{"compound": "AlC2N3Te", "space_group": "Pmmn", "method": "r2SCAN+D4", "calculated VBM–CBM gap [eV]": 1.61}